{"compound": "vapor-phase HCl addition to MoO2I2 producing MoO(OH)ClI2", "method": "ωB97X-D3(BJ)", "H-Cl distance (broken bond, in the product) [Å]": 3.75, "H-Cl Mayer bond order (broken bond, in the product)": 0.00, "Mo-Cl distance (new bond in the product) [Å]": 2.25, "Mo-Cl Mayer bond order (new bond in the product)": 1.05, "H-O distance (new bond in the product) [Å]": 0.97, "H-O Mayer bond order (new bond in the product)": 0.93}